Simulation summary

We ran optPBE-vdW on Sc₄AgIn₂Ga(101̄0) (space group R3̄m) (4.2 Å thick film) and found that its electron work function is 3.8 eV.

We ran BEEF-vdW on CoCuInBi(110) (space group Pmc2₁) (6.4 Å thick film) and found that its magnetic moment per atom is 0.3 μ_B/atom.

When indium substituting for aluminum (In(Al)) in Ni₄AlGe (space group Pmc2₁) (substituted fraction x = 1/4) is calculated with PET-OMat-S (machine-learned potential), the energy of substitution is 1.7 eV.

We ran PBEsol on iron substituting for cobalt (Fe(Co)) (12-fold site) in Co₄N (space group Pm3̄m) (substituted fraction x = 1/32) and found that its energy of substitution is -0.3 eV.

We ran RS-DDH on a neutral vacant zinc site (Vac(Zn)) (site 1 of 2) in Mg₃Zn₄O₇ (space group Imm2) (periodic cell with 28 atoms) and found that its theoretical largest energy gap near the Fermi level is 1.866 eV, its total spin magnetic moment of the cell is 2 μB and its highest spin magnetic moment among all atomic sites is 0.452 μB.

We ran LDA on the (010) surface of CaCuIn2 (space group Cmcm) (16.0 Å film) and found that its E_surf is 0.9 J m-2.

We ran PET-MAD-S 1.6 (machine-learned potential) on Rb₂NaHgF₆ (space group I4/m) and found that its bulk modulus B is 42 GPa.

We ran HSE12s on B19′ NiTi(001) (13.9 Å thick film) and found that its mean density of states in a window of roughly ±0.2 eV centred on EF is 0.403 states/eV per atom.

When a neutral Cu vacancy in PtCuAl6 (space group Pmmm) (32-atom cell, from the pure elements) is calculated with SevenNet-0 (machine-learned potential), the ΔEf is 0.6 eV.

We ran r²SCAN on Pt₄NiCuAl₉ (space group P1) and found that its mean density of states in a window of roughly ±0.4 eV centred on EF is 0.447 states/eV per atom.

When a sheet of PuI3 (space group Cmcm) (1 layer) is calculated with HSE06+D3(BJ), the highest spin magnetic moment among all atomic sites is 4.918 μB.

We ran HSE06 on Mg₄Hf₄SbAs₃ (space group Amm2) and found that its theoretical energy band gap is 0.0 eV.

When gallium substituting for silicon (Ga(Si)) in γ-Y₂Si₂O₇ (space group P2₁/c) (substituted fraction x = 1/8) is calculated with r²SCAN, the energy of substitution is 6.1 eV.

We ran PBEsol on CuAgSb₂S₄ (space group Pmn2₁) and found that its E_form is -0.2 eV per atom.

When a neutral vacant niobium site (Vac(Nb)) (site 4 of 6) in Nb₁₃Au₃ (space group Pmmm) (periodic cell with 32 atoms) is calculated with r²SCAN, the mean density of states in a window of roughly ±0.4 eV centred on EF is 0.998 states/eV per atom.

We ran PBEsol on neutral antisite aluminum on the zirconium sublattice (Al(Zr)) in Zr₃Ir₂RhAl₃ (space group P31m) (27-atom simulation cell, with respect to the elemental phases) and found that its ΔEf is 1.0 eV.